[ωB97X-D3(BJ)] gaseous SiCl3(OCH2CF3)⁻, doublet, anion of: trichloro(2,2,2-trifluoroethoxy)silane: most positive spin population of an individual chlorine atom from Hirshfeld analysis = 0.19, Hirshfeld spin population on the 2,2,2-trifluoroethoxo ligand = 0.03
[r2SCAN meta-GGA] amorphous In-Ga oxide (In:Ga = 1:1), Ga atom (neighbours O at 1.82, 1.89 and 1.93 Å; H at 1.56 Å; nearest metal Ga at 2.88 Å; 1.56 Å from the defect) at an O vacancy holding one H (charge +1; as H on metal; the missing O was bonded to 2 In and 2 Ga; nearest metals In at 2.2 Å, Ga at 2.4 Å, Ga at 2.4 Å, In at 2.8 Å and Ga at 3.4 Å) (remark: not checked against measurements; a learned potential made the glass; without the cell's charged background, about 0.2 eV higher per unit of positive charge; with the core hole its sign may differ): initial-state gallium 1s core-electron binding energy minus its mean value in the film without defects = -0.02 eV, initial-state chemical shift of the Ga 1s XPS binding energy from the same atom's defect-free value = -0.05 eV
[r2SCAN meta-GGA] cubic indium sesquioxide, rhenium on the indium site, charge-state-specific ground-state geometry (remark: the supercell may bias an open shell's anisotropy; not checked against measurements): lowest diagonal component of the elastic dipole tensor in its principal axes, for charge state +3 and a Fermi level at the valence band edge (positive if it swells the crystal) = 0.7 eV, intermediate principal component of the defect elastic dipole in charge state +3, Fermi energy at the valence-band maximum, positive for a defect that expands the host = 2.1 eV, elastic dipole tensor, max. principal value (q = +3, EF at VBM, > 0 for expansion) = 3.1 eV
[HSE06+D3(BJ)//r2SCAN+rVV10] Co monomer on monolayer WS2 (remark: the same calculation in r2SCAN+rVV10 missed its lab check on metal adatoms): E_ads (vs. isolated atom, negative = bound) = -1.222 eV